Computed values

bixbyite In2O3 (space group Ia-3), Fe_In, charge 0, spin 5/2, on the In site with 6 O at a mean 2.19 Å, about C2 symmetry, nucleus: In with 6 O at 2.12 to 2.24 Å, 3.35 Å from the atom with the most spin, mean of 2 alike; DD-PBE0 on HSE06 geometries (remark: the isotropic part lacks core polarization); A_iso(¹¹⁵In) -1.29 MHz; ¹¹⁵In dipolar hyperfine coupling T (A∥ = A_iso + 2T) 0.45 MHz
InGaZnO4 (space group P2/m), vacancy of In, Ga and Zn ordered in rows, charge -2, spin 1/2, on the In site with 6 O at a mean 2.19 Å, about Cs symmetry, nucleus: In with 6 O at 2.09 to 2.26 Å, 2.23 Å from the atom with the most spin, mean of 2 alike; PBEsol on HSE06 geometries (remark: the isotropic part lacks core polarization); A_iso(¹¹⁵In) -81.6 MHz; ¹¹⁵In dipolar hyperfine coupling T (A∥ = A_iso + 2T) -1.72 MHz